DFT results

Ta5ZrC3Si3 (Cm)
functional: PBEsol
mean distance from the Zr site to its 2 nearest neighbours: 2.220 Å